Simulation summary

| Compound | Symmetry | Theory | E_f [eV per atom] |
|---|---|---|---|
| As₂GaNaRb₂ | Ibam | rev-vdW-DF2 | -0.53 |
| Zr2Ti3PtSb3 | P63/mcm | r2SCAN+rVV10 | -0.72 |